DFT results

amorphous InGaZnO4, Ga atom (bonded to 4 O; 3.59 Å from the defect) at an O vacancy (charge 0; the missing O was bonded to 3 In and 1 Zn; nearest metals Zn at 1.6 Å, In at 1.6 Å, In at 2.3 Å, In at 2.5 Å and Ga at 3.6 Å) / DFT-r2SCAN (remark: such values missed their lab check; a learned potential made the glass) / ⁷¹Ga quadrupole coupling constant (C_Q) -12.2 MHz / electric field gradient asymmetry parameter 0.48